Calculated properties

crystal; case; method; remark; base-10 logarithm of the equilibrium fractional coverage of the intact adsorbate at 250 °C, without reactions
a-HfO2 (6.7 OH/nm²); "(cyclopentadienyl)tris(dimethylamido)zirconium adsorbed on a full inhibitor layer of butanethiol (bound by BuSH + OH* → C4H9S* + H2O; 3.3 per nm²), less one molecule per cell,, 1.19 nm² supercell, gas pressure 10 Pa"; transition-state theory on optB88-vdW//r2SCAN+rVV10; "not checked against measurements; one patch of a glass that a learned potential made; with estimated vibrations"; -3.6